Calculated properties

With PBEsol, we obtain for substitutional zinc on the aluminum site in AlInN4Sc2 (Cmmm) (1 in every 6 substituted) a substitution energy of 3.53 eV. With PBEsol, we obtain for substitutional europium on the lanthanum site (site 1 of 2) in cubic La2O3 (Ia-3) (1 in every 16 substituted) a substitution energy of 1.30 eV. Calculations on substitutional fluorine on the sulfur site in 2H-NbS2 (1 in every 16 substituted) with HSE06 (remark: doubtful: it includes the strain energy of another functional's geometry) yield a substitution energy of -2.49 eV. Calculations on substitutional niobium on the palladium site in kotulskite (PdTe) (1 in every 16 substituted) with PET-OMat-S (machine-learned potential) yield a substitution energy of 0.50 eV. Calculations on Fe substituting for Be (next to 10 Be, 1 Ni and 3 Zn) in Be6NiZn (R-3m) (1 in 24) with PET-OMat-S (machine-learned potential) yield a substitution energy of 0.02 eV. With r²SCAN, we obtain for Zn substituting for Ag in Ag2CdSiS4 (Pmn21) (1 in 8) a substitution energy of 0.59 eV. Calculations on substitutional mercury on the indium site in wurtzite AsIn (P63mc) (1 in every 18 substituted) with PBEsol (remark: doubtful) yield a substitution energy of 1.08 eV. With rev-vdW-DF2, we obtain for Ga substituting for Ge in Sn2GeSi2 (C2/m) (1 in 6) (remark: doubtful: it includes the strain energy of another functional's geometry) a substitution energy of 0.04 eV. With MS0, we obtain for substitutional tungsten on the niobium site in CN2NbTa2 (P3m1) (1 in every 4 substituted) (remark: doubtful: it includes the strain energy of another functional's geometry) a substitution energy of 0.73 eV. Calculations on substitutional fluorine on the oxygen site in Ba2LaO6Ru (R-3) (1 in every 18 substituted) with PBEsol (remark: not the ground state) yield a substitution energy of -1.32 eV. With rVV10, we obtain for substitutional iodine on the tellurium site in tetradymite-type Bi2SeTe2 (R-3m) (1 in every 14 substituted) a substitution energy of -0.28 eV. With r2SCAN+rVV10, we obtain for substitutional indium on the magnesium site (site 1 of 3) in Ga2Mg6Sr (P4/mmm) (1 in every 24 substituted) a substitution energy of -0.51 eV. With TM, we obtain for substitutional phosphorus on the nitrogen site (site 2 of 2) in InN3Zr4 (P63/mmc) (1 in every 18 substituted) (remark: doubtful: it includes the strain energy of another functional's geometry) a substitution energy of 2.36 eV. With HSE06, we obtain for As substituting for Si in reidite (ZrSiO4) (I41/a) (1 in 4) a substitution energy of 6.73 eV. Calculations on substitutional manganese on the zirconium site in β-SiZr (Cmcm) (1 in every 12 substituted) with PBEsol yield a substitution energy of 2.70 eV. Calculations on substitutional lead on the silicon site in α-quartz O2Si (1 in every 9 substituted) with LAK (remark: doubtful: it includes the strain energy of another functional's geometry) yield a substitution energy of 7.94 eV. Calculations on Hf substituting for Ti in TiMoCu (P4/nmm) (1 in 8) with r²SCAN yield a substitution energy of 0.14 eV. Calculations on substitutional gallium on the aluminum site in AlPb2Zr5 (C2/c) (1 in every 4 substituted) with HSE06 yield a substitution energy of -0.33 eV. Calculations on Al substituting for Ga in In2Ga2P3As (Fmm2) (1 in 8) with LDA (remark: doubtful: it includes the strain energy of another functional's geometry) yield a substitution energy of -0.45 eV. With optB86b-vdW, we obtain for Ge substituting for N (6-fold site) in ZnHfN2 (P3m1) (1 in 18) (remark: doubtful: it includes the strain energy of another functional's geometry) a substitution energy of 4.63 eV. Calculations on substitutional germanium on the phosphorus site (site 4 of 5) in B6P5Sb (Cm) (1 in every 10 substituted) with PBEsol+D3 (remark: doubtful: it includes the strain energy of another functional's geometry) yield a substitution energy of 1.81 eV. With rev-vdW-DF2, we obtain for aluminum at a substitutional site in bcc Nb (1 in every 32 substituted) (remark: doubtful: it includes the strain energy of another functional's geometry) a substitution energy of -0.75 eV. Calculations on substitutional nitrogen on the sulfur site (site 1 of 6) in Cd2MgS3 (P3m1) (1 in every 18 substituted) with SevenNet-0 (machine-learned potential) yield a substitution energy of 2.77 eV. Calculations on substitutional phosphorus on the arsenic site in AsPt5Zn (P4/mmm) (1 in every 4 substituted) with HSE06 yield a substitution energy of -0.62 eV. With rMS-RPBEl, we obtain for substitutional gallium on the aluminum site in AlNi4PPd (P4/mmm) (1 in every 4 substituted) (remark: doubtful: it includes the strain energy of another functional's geometry) a substitution energy of 0.67 eV. With rMS-RPBEl, we obtain for substitutional iodine on the selenium site (6-fold site) in Sb2Se2Te (R3m) (1 in every 14 substituted) (remark: doubtful: it includes the strain energy of another functional's geometry) a substitution energy of 0.96 eV. With AM05, we obtain for Nb substituting for Ta in TiTaGe (I4/mmm) (1 in 10) (remark: doubtful: it includes the strain energy of another functional's geometry) a substitution energy of -0.18 eV. With HSE06, we obtain for substitutional tellurium on the selenium site in Pb4S3Se (Pmmm) (1 in every 4 substituted) (remark: doubtful: it includes the strain energy of another functional's geometry) a substitution energy of 0.62 eV. Calculations on Cl substituting for O (next to 3 V) in CaV2O5 (P21/m) (1 in 20) with r²SCAN yield a substitution energy of 4.27 eV. Calculations on substitutional arsenic on the molybdenum site in Cr3Si-type AlMo3 (1 in every 24 substituted) with r2SCAN-L (remark: doubtful: it includes the strain energy of another functional's geometry) yield a substitution energy of 1.95 eV. With HSE06, we obtain for substitutional cadmium on the aluminum site (next to 6 Al, 6 Cu and 2 Ni) in Al5Cu2Ir2Ni (Amm2) (1 in every 20 substituted) (remark: doubtful: it includes the strain energy of another functional's geometry) a substitution energy of 0.69 eV. With r²SCAN, we obtain for Nb substituting for Zr (site 1 of 2) in Zr4ZnGaC2 (P-6m2) (1 in 16) a substitution energy of 0.19 eV.